Computed values

compound  system  method  remark  work-function modification Δϕ due to the coating [eV]
clean Co(0001)  ordered monolayer of the carboxylic acid C9H18O2 (R-COOH → RCOO* + ½ H2, R = octyl), 3.81 molecules/nm², 1 per cell  optB88-vdW on rev-vdW-DF2 geometries  this kind of calculation missed its lab check; such changes were mostly too negative; noisy by about 0.05 eV  -1.35